We ran DFT (LDA) on a Lu-for-Y substitution in MgY₂Cu₂ (space group P4/mbm) (25% Lu doping) and found that its density of states within about 0.4 eV of the Fermi level is 0.819 states/eV per atom.
We ran DFT-HSE06 on the (110) surface of NiBiO₄ (space group I4₁md) (9.5-Å-thick slab) (remark: doubtful: it includes the strain energy of another functional's geometry) and found that its surface energy is 0.8 J/m².
We ran DFT-r2SCAN on the (100) surface of HfCuSi₂ (space group P4/nmm) (7.3-Å-thick slab) and found that its surface energy is 2.1 J/m².
We ran AM05 on the (100) surface of YZnRhGe₂ (space group I-4m2) (4.0-Å-thick slab) and found that its work function is 3.6 eV.
We ran DFT-PBEsol on a Ga-for-Si substitution in Y₅Si₃ (space group P6₃/mcm) (1 of 12 replaced) and found that its density of states within about 0.4 eV of the Fermi level is 0.701 states/eV per atom.
We ran DFT-r2SCAN on the (110) surface of MnCo₃B₂ (space group Fmm2) (5.4-Å-thick slab) and found that its work function is 4.3 eV.
When a Cd-for-Cu substitution in Sc₄AgCu₂Zn (space group R-3m) (1 of 8 replaced) is calculated with HISS, the density of states within about 0.4 eV of the Fermi level is 0.529 states/eV per atom.
We ran DFT-r2SCAN on the (100) surface of ScHfTaO6 (space group P42nm) (7.2 Å film) and found that its surface energy is 1.4 J/m².
We ran TASK on a neutral F vacancy in LiBaAlF₆ (space group P312) (27 atoms per supercell) and found that its net spin moment of the cell is 0.998 μB and its largest spin moment on one atom is 0.099 μB.
When the (11-20) surface of Co₂BiO₆ (space group P-31m) (4.9-Å-thick slab) is calculated with DFT-PBEsol, the work function is 6.3 eV.
We ran DFT (LDA) on Hf3Sn2S7Se3 (space group P3m1) and found that its calculated gap between filled and empty levels is 0.140 eV.
We ran EV93 on Ca₂MnTaO₆ (space group P2₁/m) and found that its density of states within about 0.4 eV of the Fermi level is 0.085 states/eV per atom, its spin polarisation near the Fermi level is 99.99 % and its largest spin moment on one atom is 3.671 μB.
We ran DFT (LDA) on P substituting for N in Ta3Zn2N (space group P4132) (1 in 4) and found that its calculated gap between filled and empty levels is 0.000 eV.
When the (110) surface of CoPdNi2 (space group P4/mmm) (5.4 Å film) is calculated with vdW-DF2, the work function is 5.3 eV.
We ran DFT-PBEsol on the (0001) surface of Ni3Al (space group P63/mmc) (8.1 Å film) and found that its density of states within about 0.2 eV of the Fermi level is 1.157 states/eV per atom, its spin polarisation near the Fermi level is -48.88 % and its largest spin moment on one atom is 0.253 μB.
When the (11-20) surface of SrAgIn₂ (space group R-3m) (9.3-Å-thick slab) is calculated with DFT-HSE06 (remark: doubtful: it includes the strain energy of another functional's geometry), the surface energy is 0.6 J/m².
When a neutral Cu vacancy in La2AuCu2 (space group P4/mbm) (30-atom cell, from the pure elements) is calculated with r2SCAN+SOC (remark: doubtful: it includes the strain energy of another functional's geometry), the defect formation energy is 0.1 eV.
We ran HISS on a neutral Te vacancy (site 2 of 9) in a sheet of Bi₃InSb₂Te₉ (30 atoms per supercell) and found that its electron affinity is 4.4 eV.
When a (10-10) film of Ti2ZnN (about 13 Å thick, with Cr for the outermost Ti) is calculated with DFT-HSE06, the calculated band gap is 0.0 eV.
We ran DFT-r2SCAN on the (100) surface of CuZn3Ga (space group Cmcm) (8.6 Å film) and found that its mean distance to the nearest neighbour is 2.546 Å, its distance between the film's outermost nuclei is 6.805 Å and its shortest distance between two atoms is 2.490 Å.
When MgCu₂In (space group Fm-3m) is calculated with DFT (LDA), the density of states within about 0.2 eV of the Fermi level is 0.203 states/eV per atom and the mean Fermi velocity is 13.52 10⁵ m/s.
When the (001) surface of MgEr₂ (space group I4/mmm) (6.6-Å-thick slab) is calculated with MACE-MPA-0 (machine-learned potential), the surface energy is 1.2 J/m².
We ran DFT-PBEsol on the (111) surface of L12 PtNi₃ (8.3-Å-thick slab) and found that its calculated band gap is 0.0 eV.
When a Sn-for-Ge substitution in Cu₇Ge (space group Fm-3m) (1 of 4 replaced) is calculated with r2SCAN+SOC, the substitution energy is 0.3 eV.